compound & space group & case & functional & volume [A^3/atom] \\
\hline
GaBN2 & P-4m2 & - & DFT (PBEsol) & 8.4 \\
C$_{16}$H$_{11}$IO & No. 1 & at 2 GPa & PET-OMAD-S+D3(BJ) (machine-learned potential) & 9.0 \\